DFT results

Q: What does HSE06 hybrid DFT give for interstitial N in wurtzite AlN (P63mc) (charge +2, spin 1/2, about C1 symmetry, nucleus: Al with 4 N at 1.83 to 1.95 Å, 2.75 Å from the atom with the most spin) (remark: the isotropic part lacks core polarization)?
A: The principal ²⁷Al hyperfine value (smallest in size) is 39.7 MHz, the principal ²⁷Al hyperfine value (middle in size) is 40.0 MHz and the principal ²⁷Al hyperfine value (largest in size) is 65.3 MHz.

Q: What does HSE06 hybrid DFT give for an iron dopant on an aluminum site (Fe_{Al}) in α-Al2O3 (charge -2, spin 3/2, about C3 symmetry, nucleus: Al with 6 O at 1.83 to 1.99 Å, 3.38 Å from the atom with the most spin, mean of 3 alike) (remark: the isotropic part lacks core polarization)?
A: The principal ²⁷Al hyperfine value (smallest in size) is -0.15 MHz, the principal ²⁷Al hyperfine value (middle in size) is -0.27 MHz and the principal ²⁷Al hyperfine value (largest in size) is 1.39 MHz.